First-principles data

Ruddlesden-Popper Sr4Ti3O10 with 1 La for Sr and 1 Na for Sr in 2 formula units, lowest arrangement found, stress-free, space group P1, the ideal Ruddlesden-Popper cell's axes a ≤ b, single domain at 0 K and fixed strain
functional: LDA
remark: the same calculation in r2SCAN+rVV10 missed its lab check; the Ruddlesden-Popper cell can't hold tilts that may lower it; the cell is polar, so this may be a frozen ferroelectric's response
differential permittivity along a averaged over fields from −1 to +1 MV/cm: 102
field-induced polarization along a at 1 MV/cm (stiffer sense): 8.87 μC/cm²
energy storage density at 1 MV/cm along the a axis, in the stiffer sense: 4.26 J/cm³
ΔPa at E = 1 MV/cm (softer polarity): 9.00 μC/cm²
energy storage density (ESD) at 1 MV/cm in the softer of the ±a directions: 4.34 J/cm³

sapphire (Al2O3), substitutional Hf impurity at the Al site paired with a substitutional La impurity at the Al site, charge 0, spin 1/2, about C3 symmetry, nucleus: Al with 6 O at 1.82 to 1.99 Å, 2.89 Å from the atom with the most spin, mean of 3 alike
functional: HSE06
remark: the isotropic part lacks core polarization
²⁷Al Fermi contact coupling A_iso: 5.29 MHz
²⁷Al anisotropic hyperfine constant b (A∥ = a + 2b): 0.44 MHz

FeNi intermetallic in P4/mmm, (0 0 1) face, CuAu-type (L1₀) slab, thickness 17.7 Å, relaxed (1×1) cell, fracture between layers 1.77 Å apart, Ni termination on one side and Fe on the other, for the Fe atom 1.68 Å beneath the outermost atom of the Ni-terminated surface
functional: PBEsol
z − z_bulk (z along the outward surface normal): 0.00 Å
lateral displacement relative to the bulk-terminated position: 0.00 Å
partial charge from Bader analysis: 0.27 e
d_min(Fe-Ni): 2.426 Å
site-resolved magnetic moment: 2.54 Bohr magnetons

amorphous Ga-Zn oxide (Ga:Zn = 1:5), O atom (bonded to 2 Ga and 1 Zn; 2.95 Å from the defect) at interstitial H (charge -1; as H on metal; nearest metals Zn at 1.5 Å, Zn at 2.0 Å, Zn at 2.7 Å, Zn at 2.8 Å and Zn at 3.0 Å)
functional: r2SCAN
remark: not checked against measurements; a learned potential made the glass; usually not the lowest form at this charge; without the cell's charged background, about 0.2 eV higher per unit of positive charge; with the core hole its sign may differ
O 1s binding energy shift in the initial-state approximation, relative to the O mean in the pristine film: -0.08 eV
initial-state O 1s core-level binding energy shift relative to the same atom in the defect-free structure: -0.11 eV

the transition state of the gas-phase oxidative addition RhCl(CO) + HBr → RhHBrCl(CO), triplet path
functional: ωB97X-D3(BJ)
d(Br–H) of the breaking bond: 1.87 Å
Mayer bond order of the scissile bromine–hydrogen bond: 0.31
length of the forming Rh–Br bond: 2.45 Å
Mayer bond order of the developing rhodium–bromine bond: 0.80
length of the forming Rh–H bond: 1.57 Å
Mayer bond order of the developing rhodium–hydrogen bond: 0.64

clean rutile TiO2(110) surface, C atom (in CHO2; bonded to H and 2 O) of reacted HCOOH (split into CHO2 (on Ti) and H (on O)), adsorption density 0.87 nm⁻²
functional: PBEsol ΔSCF on r2SCAN+rVV10 geometries
remark: not checked against measurements; other products may be lower; less sure, as electrons probably drifted into a level that the hole pulls down
C 1s XPS peak shift on the binding-energy scale (zero at C bonded to H and 2 O in gas-phase HCOOH): -1.35 eV

GaAs (gallium arsenide), substitutional Be impurity at the Ga site paired with an As vacancy, charge 0, atom: As with 1 Be at 2.21 Å and 3 Ga at 2.45 to 2.46 Å, 2.2 Å from the defect
functional: r2SCAN ΔSCF
remark: such values missed their lab check; one k-point can split like atoms by about 0.3 eV
As 3d core-level binding energy shift from the defect-free crystal: -0.17 eV
As 3d BE shift due to initial-state effects, relative to the perfect lattice: -0.25 eV
final-state term of the As 3d CLS (referenced to the defect-free bulk): 0.08 eV

SiH2CH3 adsorbate on a tetragonal MoSi2(112) slab with Si termination and a pre-existing Mo adlayer of 19.4 atoms nm⁻², cell cross-section 1.24 nm^2
functional: rev-vdW-DF2
remark: the surface itself rearranges; the layer rearranges into a lower form than its reference; an adsorbed state may be short-lived
net adsorbate charge (Bader partitioning of the electron density): -0.53 e
ΔΦ_ads: 0.15 eV
highest harmonic vibrational frequency of the adsorbate: 3027 cm^-1

GaAlSb2 (gallium aluminum antimonide) in P-4m2, substitutional W impurity at the Ga site, chemically ordered alloy
functional: r2SCAN+rVV10
tungsten Bader net charge at a total defect charge of +1: 0.58 e

the reaction Hf(N(CH3)2)(NH3)(Cp)* → Hf(N(CH3)2)(Cp)* + NH3* on Hf/N-terminated HfN(100)
functional: harmonic transition-state theory on optB88-vdW//rev-vdW-DF2
remark: the same calculation in rev-vdW-DF2 missed its lab check on barriers
decadic logarithm of the forward rate coefficient in s⁻¹ at 200 °C: 11.0
decadic logarithm of the forward rate coefficient in s⁻¹ at 300 °C: 11.4
decadic logarithm of the forward rate coefficient in s⁻¹ at 400 °C: 11.7
log10(k_rev/s⁻¹) at 300 °C, per site at unit coverages: 2.2

AlN (aluminum nitride), substitutional C impurity at the N site paired with a substitutional C impurity at the N site, charge +3, spin 1/2, about Cs symmetry, nucleus: N with 5 Al at 1.87 to 2.19 Å, 4.34 Å from the atom with the most spin
functional: DD-PBE0 on HSE06 geometries
isotropic ¹⁴N hfcc: 3.40 MHz
axial part b of the ¹⁴N hyperfine interaction (A∥ = a_iso + 2b): 0.84 MHz
¹⁴N quadrupole coupling constant e²qQ/h: 1.09 MHz
spin density integrated over the atom's Voronoi cell: 0.016 electrons

bixbyite In2O3, substitutional Ga impurity at the In site paired with an O self-interstitial, charge +1, spin 1/2, on the In site with 6 O at a mean 2.19 Å, about C1 symmetry, nucleus: In with 5 O at 2.07 to 2.20 Å, 2.96 Å from the atom with the most spin
functional: DD-PBE0 on HSE06 geometries
remark: the isotropic part lacks core polarization
¹¹⁵In isotropic hyperfine constant: -9.03 MHz
axial hyperfine parameter b for indium-115 (with A∥ = a + 2b): 2.70 MHz